Calculated properties

orthorhombic CoAlY intermetallic [Pnma] by optPBE-vdW -> density of states within about 0.4 eV of the Fermi level 0.740 states/eV per atom
trigonal GeTi4S7Se3 [P3m1] by r2SCAN meta-GGA -> density of states within about 0.4 eV of the Fermi level 0.215 states/eV per atom
monoclinic La4CuO7 (lanthanum copper oxide) [C2/m], at 5 GPa by r2SCAN meta-GGA -> density of states within about 0.4 eV of the Fermi level 0.061 states/eV per atom
tetragonal MnCo2Al intermetallic [P4/mmm] by DFT (PBEsol) (remark: doubtful: the average over energy may be far from the value at the Fermi level itself, and can even change the other way) -> density of states within about 0.4 eV of the Fermi level 0.608 states/eV per atom
Ti3AlC2 [P63/mmc], +3% shear strain between [1-100] and [0001] by r2SCAN+D3(BJ) -> density of states within about 0.4 eV of the Fermi level 0.295 states/eV per atom, energy relative to the unstrained cell 4.726 meV/atom, shear stress 4.045 GPa
ZrPtGe [Pnma], +1% biaxial strain in the (001) plane by AM05 -> density of states within about 0.4 eV of the Fermi level 0.308 states/eV per atom
orthorhombic Y3Co3In intermetallic [Cmcm] by HSE06 hybrid DFT (remark: doubtful: it relaxed to a cell whose proportions differ from the given one's by over 8%) -> density of states within about 0.4 eV of the Fermi level 0.497 states/eV per atom, spin polarisation near the Fermi level -12.34 %, largest spin moment on one atom 1.991 μB
MoW3Rh8 [P-1] by DFT (PBEsol) -> density of states within about 0.4 eV of the Fermi level 0.739 states/eV per atom, shear modulus (Hill average) 158.3 GPa, Young's modulus (Hill average) 406.7 GPa, highest zone-centre vibration of the computed cell 268.4 cm⁻¹, energy relative to the Cm order 0.067 meV/atom, Poisson's ratio (Hill average) 0.284
monoclinic Pt6Mn5Cu intermetallic [C2/m] by HSEsol (remark: not the ground state) -> density of states within about 0.4 eV of the Fermi level 0.318 states/eV per atom, spin polarisation near the Fermi level -18.90 %, largest spin moment on one atom 4.308 μB
trigonal Al3VC2P2 [P-3m1] by DFT (PBEsol) -> density of states within about 0.4 eV of the Fermi level 0.357 states/eV per atom
monoclinic Hf2Zr3Se4Te6 [Cm] by r2SCAN+D3(BJ) -> density of states within about 0.4 eV of the Fermi level 0.205 states/eV per atom
MgHg2Hf3Ti3Ag3 [Cmm2] by r2SCAN meta-GGA -> density of states within about 0.4 eV of the Fermi level 0.566 states/eV per atom